First-principles data

| Crystal | Symmetry | Case | Functional | Remark | Result | measured |
|---|---|---|---|---|---|---|
| Zn(IO3)(OH) | Cc | - | DFT (r2SCAN) | - | refractive index n for polarisation along θ = 22° from z, φ = 180° from x 1.781; refractive index for light polarized along the b axis 1.827; refractive index n for polarisation along θ = 68° from z, φ = 0° from x 1.872 | - |
| YB₂C | Pbam | - | DFT (r2SCAN) | - | ΔE_f -0.61 eV atom⁻¹ | - |
| α′-Ga₂S₃ | Cc | holes in the valence band | HSE06+SOC | - | thermopower S with 1e+18 carriers/cm³ at 900 K 737 μV/K; thermopower S with 1e+19 carriers/cm³ at 900 K 538 μV/K; thermopower S with 1e+20 carriers/cm³ at 900 K 341 μV/K; thermopower S with 1e+21 carriers/cm³ at 900 K 151 μV/K | - |
| CdSO₄·H₂O | P2₁/c | - | DFT (r2SCAN) | - | ΔE_f -1.39 eV atom⁻¹ | formation enthalpy -294.37 kcal/mol for CdSO4(H2O)1 (298 K) |
| baddeleyite-type TiO₂ | - | - | DFT (r2SCAN) | without LO-TO splitting | top zone-centre optical mode 795 cm^-1 | TiO2 (rutile, P42/mnm): highest zone-centre phonon 826 cm⁻¹ (B2g, highest Raman-active mode) |
| HgO | P3221 | - | r²SCAN+rVV10 | - | average on-site IFC (Hg) 210 N/m; average on-site IFC (O) 164 N/m | - |
| ordered W₀.₅Mo₀.₅Se₂ | Cmm2 | - | r²SCAN and r²SCAN+rVV10 | - | n_a 3.885; refractive index for light polarized along the b axis 2.473; refractive index for light polarized along the c axis 3.855 | - |
| Hf2ON2 | I4/mmm | holes | r²SCAN+SOC | - | thermopower S with 1e+18 carriers/cm³ at 300 K 681 μV/K; thermopower S with 1e+19 carriers/cm³ at 300 K 482 μV/K; thermopower S with 1e+20 carriers/cm³ at 300 K 284 μV/K; thermopower S with 1e+21 carriers/cm³ at 300 K 95 μV/K | - |